Calculated properties

Task: estimate the GGA-PBE result for the (0001) face of alpha-quartz silica [P3121, No. 152] (9.1 Å thick film).
Answer: conduction band minimum below the vacuum level 4.35 eV
In the lab, SiO2 (amorphous) shows an electron affinity of 0.9 eV (300 K, approximate).

Task: estimate the r2SCAN meta-GGA result for the (11-20) face of rhombohedral In5N2P3 [R3m, No. 160] (3.9 Å thick film).
Answer: mean nearest-neighbor separation 2.236 angstrom, z_max − z_min of the slab's atomic positions 2.934 angstrom and separation of the closest pair of atoms 2.063 angstrom

Q: What does WC give for monoclinic Ge2BiSbSe5 [Cm, No. 8] (remark: doubtful: it includes the strain energy of another functional's geometry)?
A: The energy relative to the composition-weighted average of Ge2Sb2Se5 and Ge2Bi2Se5 in their Cm forms is 2.013 meV atom⁻¹.

Task: estimate the MACE-MPA-0 (machine-learned potential) result for a neutral Al-site vacancy (site 2 of 3) in monoclinic ordered Al1.5Ga0.5O3 [Cm, No. 8] (30-atom simulation cell, with respect to the elemental phases).
Answer: energy of formation 12.41 eV

Q: What does DFT-LDA give for a 2D form of tetragonal antimony oxysulfide (Sb2OS2) [P4/nmm, No. 129] (1L)?
A: The theoretical minimum direct band gap is 0.293 eV.

Task: estimate the DFT-LDA result for the (11-20) surface of delta-WN [P-6m2] (7.1 Å film).
Answer: D(E) averaged from about 0.2 eV below to about 0.2 eV above EF 0.618 states/eV per atom

Q: What does r2SCAN meta-GGA give for a neutral Zr-site vacancy in rhombohedral ordered Zr0.5Ti0.5N [R-3m, No. 166] (supercell size: 32 atoms)?
A: The D(E) averaged from about 0.4 eV below to about 0.4 eV above EF is 0.313 states/eV per atom.

Q: What does GGA-PBEsol give for rhombohedral Ga2AlInO6 [R3, No. 146]?
A: The ε(0) is 14.0.

Q: What does DFT-LDA give for substitutional In on the Mg site (site 3 of 4) in trigonal Ca2Mg4AsBi3 [P3m1, No. 156] (25% In substitution)?
A: The theoretical occupied-unoccupied gap is 0.000 eV.

Task: estimate the PET-MAD-S 1.6 (machine-learned potential) result for GaAl3PSbAs2 [Amm2].
Answer: bulk modulus 65 GPa

Q: What does MACE-MPA-0 (machine-learned potential) give for a neutral O-site vacancy (10-fold site) in tetragonal ordered Hf0.5Zr0.5O2 [P-4m2, No. 115] (48-atom supercell at +2.4% equibiaxial strain parallel to (001), pure elements as reservoirs)?
A: The energy of formation is 4.41 eV.

Q: What does rSCAN give for rock-salt yttrium arsenide [Fm-3m, No. 225]?
A: The D(E) averaged from about 0.4 eV below to about 0.4 eV above EF is 0.078 states/eV per atom.

Task: estimate the PBE0@PBE result for the (010) face of monoclinic In2Al2PAs3 [Cm, No. 8] (8.2 Å thick film).
Answer: conduction band minimum below the vacuum level 3.48 eV

Q: What does GGA-PBE give for monoclinic Ge4S2TeSe [Pm, No. 6] (remark: doubtful: it includes the strain energy of another functional's geometry)?
A: The energy relative to the composition-weighted average of Ge2SSe and Ge2STe in their P21/m forms is 6.397 meV atom⁻¹.

Task: estimate the SevenNet-l3i5 (machine-learned potential) result for a neutral Ru vacancy in RuIrCo [P3m1] (27-atom cell, from the pure elements).
Answer: energy of formation 1.66 eV

Q: What does SCAN give for a neutral Al-site vacancy (next to 8 Al, 1 Nb and 3 Ti) in monoclinic TiNbAl6 [C2/m, No. 12] (24-atom simulation cell, with respect to the elemental phases) (remark: doubtful: it includes the strain energy of another functional's geometry)?
A: The energy of formation is 2.84 eV.

Q: What does GGA-PBE give for the (010) face of monoclinic Si2CGe [Cm, No. 8] (6.9 Å thick film)?
A: The ionization potential (IP) is 4.96 eV.

Task: estimate the PET-MAD-S 1.6 (machine-learned potential) result for tetragonal TiRuIrAl [P4mm, No. 99].
Answer: mean atomic volume 14.1 Å³ per atom

Task: estimate the r2SCAN meta-GGA result for B substituting for C (next to 4 Hf, 1 Nb and 1 Ta) in HfTaNbC3 [I4mm] (6.67% B).
Answer: D(E) averaged from about 0.4 eV below to about 0.4 eV above EF 0.303 states/eV per atom

Q: What does PBE+D3 give for the (100) surface of GaAlSb2 [P-4m2] (10.9 Å film) (remark: doubtful: it includes the strain energy of another functional's geometry)?
A: The E_surf is 0.67 J m⁻².

Task: estimate the GGA-PBE result for a neutral native Te interstitial in tetragonal YLaSb2Te2 [P4mm, No. 99] (24-atom simulation cell, with respect to the elemental phases) (remark: doubtful: it includes the strain energy of another functional's geometry).
Answer: energy of formation 4.47 eV

Task: estimate the PBE0@PBE result for the (001) face of potassium chloride (KCl) (18.7 Å thick film).
Answer: ionization potential (IP) 7.67 eV
As measured, KCl (Fm-3m) has an ionisation energy of 8.72 eV (photoelectric threshold).

Q: What does r2SCAN meta-GGA give for the (11-20) face of rhombohedral Ru4Co3 [R-3m, No. 166] (5.2 Å thick film) (remark: doubtful)?
A: The work function Φ is 4.41 eV.

Q: What does r²SCAN+D3(BJ) give for monoclinic ordered GeAs0.5P0.5 [Cm, No. 8] (remark: doubtful: it includes the strain energy of another functional's geometry)?
A: The formation energy is -0.02 eV per atom.

Task: estimate the DFT-LDA result for a sheet of Hf2TaS5Se [Cm] (1 layer) (remark: doubtful: it includes the strain energy of another functional's geometry).
Answer: formation energy -1.39 eV per atom

Task: estimate the GGA-PBE result for tetragonal MnCuInAl [P4mm, No. 99].
Answer: formation energy -0.02 eV per atom

Q: What does GGA-PBE give for the (110) surface of zinc-blende GaSb [F-43m] (4.4 Å film)?
A: The conduction band minimum below the vacuum level is 3.90 eV.
In experiments on the (110) surface of GaSb (F-43m), the electron affinity is 4.06 eV (single crystal, (110) face, photoelectric threshold minus gap).

Q: What does SevenNet-0 (machine-learned potential) give for TiMoC [P3m1]?
A: The bulk modulus is 202 GPa.

Task: estimate the PET-OMAD-S (machine-learned potential) result for monoclinic InGa3PBi2Sb [Cm, No. 8].
Answer: transverse acoustic velocity vT in polycrystalline form 1.793 km/s and θD^el 194.2 K

Q: What does r2SCAN meta-GGA give for the (001) surface of pyrite-type NiAs2 [Pa-3] (11.6 Å film)?
A: The work function Φ is 4.90 eV.

Q: What does SevenNet-l3i5 (machine-learned potential) give for rhombohedral Al2CTe [R3m, No. 160]?
A: The single-crystal elastic constant C44 is 13.01 GPa.

Task: estimate the PET-OMat-S (machine-learned potential) result for SnSi5GeC5 [Cm].
Answer: bulk modulus 156 GPa